Simulation summary

DFT-r2SCAN gives LaScSn$_{6}$ (P4/mmm) an unscreened intraband plasma energy of 6.32 eV, a smallest principal Drude plasma energy ħω_p of 6.19 eV, an energy of the lowest-lying plasmon of 13.62 eV, a negative of the ratio of the real to the imaginary part of the permittivity at 633 nm of 0.72, a solar absorptance of an opaque sample of 25 % and a visible light transmittance of a 10 nm film of 17 %.